Computed values

Compound & System & Functional & Remark & Result \\
\hline
Zr$_2$O & (010) surface slab, approximately 8 Å thick, with Ti on the outermost Zr sites & PBEsol+U & - & vacuum work function 3.5 eV \\
half-Heusler TiRhSb & (1 1 0) surface plane, film thickness 10.7 Å & LDA & doubtful: it includes the strain energy of another functional's geometry & specific surface energy 1.9 J m-2 \\